Simulation summary

The neutral C self-interstitial (C_i) in HfZrCN (R3m) (28 atoms per supercell, pure elements as reference) was studied in SCAN (remark: doubtful: it includes the strain energy of another functional's geometry), where its formation energy equals 4.96 eV.
The neutral Cd self-interstitial (Cd_i) in CaCd2As2 (P-3m1) (30 atoms per supercell, pure elements as reference) was studied in LDA (remark: doubtful: it includes the strain energy of another functional's geometry), where its formation energy equals 1.60 eV.
A neutral missing La atom (VLa) in anti-Th3P4-type La4Sb3 (La-rich limit, 28-atom supercell) was studied in r²SCAN (remark: doubtful: it includes the strain energy of another functional's geometry), where its formation energy equals 1.70 eV.
A neutral missing Pt atom (VPt) (site 3 of 4) in Pt4GeSi3 (Pm) (32 atoms per supercell, pure elements as reference) was studied in GGA-PBEsol, where its formation energy equals 1.65 eV.
A neutral Si-on-Ge antisite (SiGe) (site 1 of 6) in SnSi2Ge3 (P1) (24 atoms per supercell, pure elements as reference) was studied in RPBE (remark: doubtful: it includes the strain energy of another functional's geometry), where its formation energy equals 0.04 eV.
A neutral missing Ge atom (VGe) (next to 3 Ge and 1 Sn) in Ge2Sn (P-3m1) (Sn-rich limit, 24-atom supercell) was studied in PET-MAD-S 1.6 (machine-learned potential), where its formation energy equals 0.48 eV.
A neutral Au-on-Co antisite in AuCoAs2 (P-3m1) (36-atom cell, from the pure elements) was studied in rSCAN (remark: doubtful: it includes the strain energy of another functional's geometry), where its formation energy equals 0.98 eV.
A neutral Al vacancy (site 1 of 2) in ScInAl2O6 (R3) (40-atom cell, from the pure elements) was studied in PET-OMat-S+D3(BJ) (machine-learned potential), where its formation energy equals 11.88 eV.
A neutral Te vacancy in ZnTe (I-4m2) (under +1.5% of biaxial strain in the (001) plane, 32-atom cell, Zn-rich) was studied in WC (remark: doubtful: it includes the strain energy of another functional's geometry), where its formation energy equals 2.40 eV.
Within RPBE, a neutral O vacancy (site 3 of 3) in Al2O3 (R3m) (35-atom cell, Al-rich) (remark: doubtful: it includes the strain energy of another functional's geometry) is found to have a formation energy of 1.63 eV.
The neutral Y self-interstitial (Y_i) in Y2GaInN4 (R-3m) (32 atoms per supercell, pure elements as reference) was studied in r2SCAN+D3(BJ) (remark: doubtful: it includes the strain energy of another functional's geometry), where its formation energy equals 0.60 eV.
A neutral Ta-on-Nb antisite (TaNb) (site 2 of 2) in TaNbN2 (Cm) (24 atoms per supercell, pure elements as reference) was studied in PET-OMAD-S (machine-learned potential), where its formation energy equals -0.02 eV.
A neutral Ca-on-Fe antisite (CaFe) in CaFeP2O7 (P-1) (44 atoms per supercell, pure elements as reference) was studied in GGA-PBEsol, where its formation energy equals -5.10 eV.
Within GGA-PBEsol, the neutral Ru self-interstitial (Ru_i) in RuNi2Si6 (Immm) (36 atoms per supercell, pure elements as reference) is found to have a formation energy of -0.56 eV.
A neutral missing Zr atom (VZr) (site 2 of 2) in a sheet of Zr3S4Se2 (27 atoms per supercell, pure elements as reference) was studied in LDA (remark: doubtful: it includes the strain energy of another functional's geometry), where its formation energy equals 8.75 eV.
A neutral missing Pt atom (VPt) in 1T-platinum diselenide (P-3m1) (Se-rich limit, 27-atom supercell) was studied in PET-MAD-S 1.6 (machine-learned potential) (remark: doubtful: it includes the strain energy of another functional's geometry), where its formation energy equals 0.95 eV.